Relaxed structures from a DFT study of Sb on Ga's site in GaSb (F-43m)

They can include metastable forms, forms that only their symmetry keeps from distorting, and reference structures, such as a clean host or a free molecule. Many lattices were held, and may come from another functional. Learned potentials proposed many of the starting structures, and made any amorphous part.

A supercell with the defect (107 Ga and 109 Sb atoms), relaxed in r2SCAN:
216
Lattice="0.0002 0 -18.3959 18.3976 0 -0.0002 0 -18.3979 0" pbc="T T T"
Ga 9.174 -15.307 -18.362
Ga 6.126 -12.259 -18.391
Ga 12.268 -12.253 -18.393
Ga 0.031 -12.242 -18.393
Ga 6.109 -6.163 -18.393
Ga 6.121 -0.003 -18.393
Sb 12.313 -0.049 -18.347
Sb 1.535 -16.861 -16.862
Sb 7.648 -16.866 -16.854
Sb 4.594 -13.793 -16.861
Sb 10.733 -13.781 -16.855
Sb 16.902 -13.757 -16.856
Sb 1.542 -10.714 -16.859
Sb 7.661 -10.726 -16.861
Sb 13.802 -10.725 -16.86
Sb 4.581 -7.674 -16.859
Sb 10.728 -7.668 -16.862
Sb 16.863 -7.661 -16.863
Sb 1.53 -4.598 -16.863
Sb 7.624 -4.637 -16.857
Sb 13.79 -4.59 -16.873
Sb 4.592 -1.536 -16.861
Sb 16.855 -1.524 -16.873
Sb 13.951 -16.644 -16.711
Sb 10.511 -1.685 -16.71
Ga 9.129 -18.38 -15.261
Ga 15.363 -18.386 -15.299
Ga 0.006 -15.328 -15.326
Ga 6.121 -15.326 -15.321
Ga 12.249 -15.261 -15.261
Ga 3.065 -12.259 -15.326
Ga 9.194 -12.254 -15.322
Ga 15.335 -12.256 -15.327
Ga -0.001 -9.193 -15.327
Ga 6.127 -9.197 -15.326
Ga 12.264 -9.198 -15.325
Ga 3.061 -6.132 -15.327
Ga 9.195 -6.138 -15.326
Ga 15.327 -6.125 -15.334
Ga 6.124 -3.07 -15.326
Ga 12.254 -3.097 -15.3
Ga 18.39 -3.062 -15.335
Ga 3.065 0.001 -15.325
Sb 4.595 -16.864 -13.789
Sb 10.731 -16.863 -13.786
Sb 16.889 -16.859 -13.774
Sb 1.537 -13.795 -13.793
Sb 7.663 -13.796 -13.795
Sb 13.805 -13.756 -13.759
Sb 4.599 -10.732 -13.794
Sb 10.732 -10.728 -13.79
Sb 16.867 -10.727 -13.795
Sb 1.53 -7.663 -13.796
Sb 7.662 -7.669 -13.793
Sb 13.798 -7.662 -13.799
Sb 4.594 -4.602 -13.795
Sb 10.728 -4.623 -13.774
Sb 16.861 -4.596 -13.801
Sb 1.53 -1.533 -13.799
Sb 7.624 -1.54 -13.76
Sb 13.789 -1.524 -13.807
Ga 3.068 -15.329 -12.259
Ga 9.195 -15.327 -12.257
Ga 15.336 -15.328 -12.259
Ga 0.002 -12.264 -12.262
Ga 6.132 -12.264 -12.259
Ga 3.065 -9.198 -12.263
Ga 9.197 -9.201 -12.259
Ga 15.335 -9.194 -12.265
Ga -0.001 -6.132 -12.265
Ga 6.131 -6.134 -12.262
Ga 3.061 -3.069 -12.265
Ga 9.195 -3.07 -12.259
Ga 15.327 -3.062 -12.272
Ga 12.267 -0.002 -12.255
Ga 12.268 -12.242 -12.233
Ga 12.264 -6.15 -12.247
Ga 0.017 0.001 -12.247
Ga 6.109 -0.003 -12.233
Sb 1.543 -16.86 -10.721
Sb 7.661 -16.861 -10.728
Sb 13.799 -16.862 -10.73
Sb 4.6 -13.797 -10.728
Sb 10.729 -13.793 -10.727
Sb 16.869 -13.795 -10.728
Sb 1.534 -10.732 -10.731
Sb 7.665 -10.734 -10.727
Sb 13.803 -10.714 -10.723
Sb 4.598 -7.667 -10.731
Sb 10.728 -7.676 -10.721
Sb 16.866 -7.663 -10.735
Sb 1.53 -4.6 -10.734
Sb 7.662 -4.603 -10.728
Sb 13.798 -4.598 -10.735
Sb 4.581 -1.538 -10.723
Sb 10.729 -1.534 -10.73
Sb 16.863 -1.533 -10.735
Ga 0.005 -15.329 -9.196
Ga 6.135 -15.33 -9.192
Ga 12.265 -15.329 -9.198
Ga 3.068 -12.264 -9.196
Ga 9.198 -12.267 -9.192
Ga 15.335 -12.259 -9.2
Ga 0.001 -9.198 -9.199
Ga 6.132 -9.201 -9.196
Ga 12.266 -9.205 -9.192
Ga 3.065 -6.133 -9.199
Ga 9.196 -6.138 -9.197
Ga 15.334 -6.132 -9.204
Ga -0.001 -3.069 -9.204
Ga 6.127 -3.07 -9.2
Ga 12.264 -3.072 -9.199
Ga 3.072 -0.001 -9.192
Ga 9.196 0 -9.198
Ga 15.337 0.001 -9.199
Sb 4.6 -16.863 -7.665
Sb 10.731 -16.864 -7.668
Sb 16.872 -16.865 -7.669
Sb 1.537 -13.798 -7.664
Sb 7.666 -13.798 -7.661
Sb 13.801 -13.793 -7.671
Sb 4.601 -10.734 -7.663
Sb 10.73 -10.732 -7.665
Sb 16.869 -10.732 -7.666
Sb 1.534 -7.666 -7.666
Sb 7.665 -7.669 -7.664
Sb 13.803 -7.674 -7.684
Sb 4.599 -4.603 -7.666
Sb 10.732 -4.606 -7.67
Sb 16.867 -4.602 -7.672
Sb 1.541 -1.538 -7.684
Sb 7.661 -1.536 -7.671
Sb 13.801 -1.536 -7.672
Ga 12.269 -6.164 -6.156
Ga 0.031 -0.003 -6.156
Ga 3.073 -15.33 -6.13
Ga 9.202 -15.335 -6.13
Ga 15.34 -15.326 -6.143
Ga 0.005 -12.265 -6.133
Ga 6.137 -12.269 -6.128
Ga 12.27 -12.26 -6.138
Ga 3.069 -9.201 -6.133
Ga 9.198 -9.205 -6.13
Ga 15.335 -9.198 -6.138
Ga 0.002 -6.134 -6.134
Ga 6.132 -6.138 -6.133
Ga 3.065 -3.07 -6.138
Ga 9.194 -3.075 -6.143
Ga 15.335 -3.07 -6.142
Ga 6.127 -0.005 -6.138
Ga 12.268 -0.003 -6.143
Sb 1.537 -16.862 -4.604
Sb 7.659 -16.869 -4.606
Sb 13.808 -16.867 -4.617
Sb 4.604 -13.799 -4.598
Sb 10.736 -13.791 -4.606
Sb 16.866 -13.796 -4.602
Sb 1.537 -10.734 -4.6
Sb 7.666 -10.736 -4.599
Sb 13.8 -10.726 -4.604
Sb 4.601 -7.67 -4.6
Sb 10.729 -7.669 -4.604
Sb 16.869 -7.669 -4.603
Sb 1.537 -4.603 -4.603
Sb 7.663 -4.602 -4.602
Sb 13.806 -4.638 -4.642
Sb 4.594 -1.535 -4.604
Sb 10.733 -1.542 -4.616
Sb 16.903 -1.54 -4.642
Ga 15.4 -18.383 -3.136
Ga 0.007 -15.328 -3.07
Ga 6.135 -15.335 -3.062
Ga 12.3 -15.308 -3.091
Ga 3.072 -12.267 -3.067
Ga 9.202 -12.268 -3.062
Ga 15.34 -12.254 -3.071
Ga 0.005 -9.201 -3.069
Ga 6.135 -9.205 -3.067
Ga 12.265 -9.199 -3.069
Ga 3.068 -6.138 -3.069
Ga 9.195 -6.14 -3.07
Ga 15.336 -6.139 -3.071
Ga 0.007 -3.071 -3.07
Ga 6.122 -3.075 -3.071
Ga 12.249 -3.136 -3.137
Ga 3.066 0 -3.069
Ga 9.175 -0.034 -3.09
Sb 13.951 -1.686 -1.754
Sb 10.637 -16.77 -1.627
Sb 4.596 -16.864 -1.534
Sb 16.875 -16.865 -1.534
Sb 1.537 -13.793 -1.536
Sb 7.658 -13.791 -1.529
Sb 13.807 -13.781 -1.532
Sb 4.6 -10.732 -1.535
Sb 10.731 -10.729 -1.534
Sb 16.872 -10.728 -1.533
Sb 1.544 -7.677 -1.538
Sb 7.66 -7.669 -1.537
Sb 13.8 -7.668 -1.537
Sb 4.595 -4.607 -1.534
Sb 10.732 -4.61 -1.534
Sb 16.889 -4.624 -1.539
Sb 1.535 -1.535 -1.537
Sb 7.648 -1.542 -1.532
Ga 3.066 -15.329 0
Ga 15.4 -15.263 -0.017
Ga 3.072 -9.205 0.001
Ga 9.196 -9.199 0
Ga 15.337 -9.198 -0.001
Ga 0.018 -6.151 -0.001
Ga 12.267 -6.143 0.001
Ga 3.065 -3.072 -0.001
Ga 9.13 -3.135 -0.017
Ga 15.363 -3.098 -0.013
Ga 0.01 -0.002 0.001
